{"formula": "PbAl2ZrO6", "sg": "P-3m1", "xc": "r²SCAN+rVV10", "volume [Å^3/atom]": 12.1}
{"formula": "Sc4Ir2Rh", "sg": "R-3m", "xc": "DFT (PBEsol)", "volume [Å^3/atom]": 18.1}
{"formula": "LaAg3Al", "sg": "I4mm", "xc": "DFT (r2SCAN)", "volume [Å^3/atom]": 22.0}
{"formula": "AuSnSb", "sg": "P2_13", "xc": "DFT (PBEsol)", "volume [Å^3/atom]": 24.3}